When Mn2FeP3O12 (C2/c, monoclinic) is calculated with r2SCAN+U, the formation energy relative to the convex hull is 76 meV per atom and the ρ is 3.50 g/cc.